Within transition-state theory on r2SCAN+rVV10, the reaction AsHC(CH3)3* → AsH* + H* + CH2C(CH3)2(g) (β-hydride elimination; the group's β H atom goes to a surface Si atom that is two bonds from its site) at the two atoms of one dimer (Si-AsHC(CH3)3 and Si-H) on Si(001) 2×1 surface without co-adsorbates (2.36 nm² cell) (remark: not checked against measurements; a bare dimer is flat rather than buckled in some state) is found to have a lg(k/s⁻¹) at 400 °C of 3.8, a lg(k/s⁻¹) at 600 °C of 5.9, a lg(k/s⁻¹) at 800 °C of 7.3 and a lg(k/s⁻¹) at 1000 °C of 8.3.
Within transition-state theory on rev-vdW-DF2//r2SCAN+rVV10, the reaction SiH2Cl* → SiH2* + Cl* (decomposition of an adsorbed fragment; the group's Cl moves to a surface Si atom that is three or more bonds from its site, and its Si atom bonds to a surface Ge atom that is two bonds from its site) at the two atoms of one dimer (Si-SiH2Cl and Si-Cl) on otherwise uncovered Si0.5Ge0.5(001)-2×1, commensurate with the silicon lattice at −2.0% strain (2.36 nm² cell) (remark: r2SCAN+rVV10 missed its lab check on barriers; a state with two lone dangling bonds may have a lower, spin-polarized form; one random arrangement of the alloy; the reference surface relaxed to a lower form) is found to have a lg(k/s⁻¹) at 400 °C of 5.7, a lg(k/s⁻¹) at 600 °C of 7.1, a lg(k/s⁻¹) at 800 °C of 8.0 and a lg(k/s⁻¹) at 1000 °C of 8.6.
The reaction O-SiMe2(NMe2)* + H2O2 → O-SiMe2(OOH)* + HNMe2 (co-reactant's ligand exchange; following O-H* + SiMe2(NMe2)2 → O-SiMe2(NMe2)* + HNMe2; the grafted Si is bonded to one O of the surface) on SiO2(101) surface (α-cristobalite) bearing 4.9 OH/nm² as single silanols (1.63 nm² cell) was studied in transition-state theory on HSE06-D3(BJ)//r2SCAN+rVV10 (remark: r2SCAN+rVV10 missed its lab check on barriers; a higher saddle may lie on the way; a lower path may exist), where its lg(k/s⁻¹), adsorbed state → TS, at 100 °C equals -0.7, its lg(k/s⁻¹), adsorbed state → TS, at 200 °C equals 2.1, its lg(k/s⁻¹), adsorbed state → TS, at 300 °C equals 3.9 and its lg(k/s⁻¹), adsorbed state → TS, at 400 °C equals 5.1.